Calculated properties

When Ni on Si's site in diamond cubic Si (space group Fd-3m) (charge +1, spin 1/2, about C3v symmetry, nucleus: Si with 4 Si at 2.35 to 2.37 Å, 3.92 Å from the atom with the most spin, mean of 3 alike) is calculated with PBEsol on HSE06 geometries (remark: sensitive to the k-mesh; the isotropic part lacks core polarization), the ²⁹Si isotropic hyperfine coupling constant is -17.2 MHz and the anisotropic part b of the silicon-29 hyperfine interaction (where A∥ = a + 2b) is -4.52 MHz.
We ran DD-PBE0 on HSE06 geometries on F on C's site next to P on Si's site in 4H-SiC (space group P63mc) (4H polytype, charge +1, spin 1/2, on the hexagonal site of Si and the quasi-cubic site of C, about C1 symmetry, nucleus: Si with 4 C at 1.88 to 1.89 Å, 2.94 Å from the atom with the most spin) (remark: the isotropic part lacks core polarization) and found that its ²⁹Si isotropic hyperfine coupling constant is -36.4 MHz and its anisotropic part b of the silicon-29 hyperfine interaction (where A∥ = a + 2b) is -2.38 MHz.
We ran DD-PBE0 on HSE06 geometries on a N_O center in α-quartz silicon(IV) oxide (charge +1, spin 1, about C1 symmetry, nucleus: Si with 3 O at 1.58 to 1.59 Å and 1 N at 1.80 Å, 1.8 Å from the atom with the most spin) (remark: HSE06, which gave the structure, may spread the hole too far; the isotropic part lacks core polarization) and found that its ²⁹Si isotropic hyperfine coupling constant is 24.4 MHz and its anisotropic part b of the silicon-29 hyperfine interaction (where A∥ = a + 2b) is -0.67 MHz.
We ran PBEsol on HSE06 geometries on C on N's site in β-Si3N4 (space group P63/m) (charge 0, spin 1/2, on the N site with 3 Si at a mean 1.73 Å, about C3h symmetry, nucleus: Si with 4 N at 1.73 Å, 4.32 Å from the atom with the most spin, mean of 6 alike) (remark: the isotropic part lacks core polarization) and found that its ²⁹Si isotropic hyperfine coupling constant is -0.98 MHz and its anisotropic part b of the silicon-29 hyperfine interaction (where A∥ = a + 2b) is -0.28 MHz.
When the (P_Si–H_i) defect complex in zinc-blende Si0.5Ge0.5 (an ordered alloy, charge +1, spin 1/2, about C3v symmetry, nucleus: Si with 4 Ge at 2.38 to 2.40 Å, 6.57 Å from the atom with the most spin, mean of 3 alike) is calculated with DD-PBE0 on HSE06 geometries (remark: this charge is never the stable one; rough, as it's sensitive to the k-mesh; the isotropic part lacks core polarization), the ²⁹Si isotropic hyperfine coupling constant is -11.2 MHz and the anisotropic part b of the silicon-29 hyperfine interaction (where A∥ = a + 2b) is 0.24 MHz.
When the (N_O–v_O) defect complex in sinoite (disilicon dinitride oxide) (charge +2, spin 1/2, about Cs symmetry, nucleus: Si with 1 O at 1.61 Å and 3 N at 1.70 to 1.75 Å, 4.18 Å from the atom with the most spin, mean of 2 alike) is calculated with HSE06 (remark: the isotropic part lacks core polarization), the ²⁹Si isotropic hyperfine coupling constant is -3.59 MHz and the anisotropic part b of the silicon-29 hyperfine interaction (where A∥ = a + 2b) is -0.62 MHz.